Computed values

PBEsol with a finer k-mesh on r²SCAN+rVV10 geometries gives polar o-phase (Pca21) Hf0.5Zr0.5O2(001) with CoAl(110) top and bottom contacts shorted together (8 cation planes thick, ordered alloy, CsCl-type CoAl strained to fit the film, abrupt single-domain model, polarization counted from cubic fluorite, polarized from bottom to top, with one O moved from the film's outermost layer into the electrode at the top interface, one per 79 Å², neutral cell) (remark: not checked against measurements; the electrode is strained by up to 6.9%; an unfinished lab check has two electrodes in the wrong order) an energy with that O displaced into the electrode, relative to leaving it in place of 2.69 eV. RPBE on r²SCAN+rVV10 geometries gives a short-circuited TiN(111)/Hf0.5Zr0.5O2(001)/TiN(111) capacitor with a polar Pca2_1 film and Ti-terminated electrodes (8 cation planes thick, ordered alloy, rock-salt TiN strained to fit the film, abrupt single-domain model, polarization counted from cubic fluorite, polarized from bottom to top, with one O moved from the film's outermost layer into the electrode at the bottom interface, one per 79 Å², neutral cell) (remark: not checked against measurements; an electrode reconstructed; the vacancy moved or changed its form; the defect is spread over several sites; an unfinished lab check has two electrodes in the wrong order; the film became distorted at an interface) an energy with that O displaced into the electrode, relative to leaving it in place of 0.43 eV.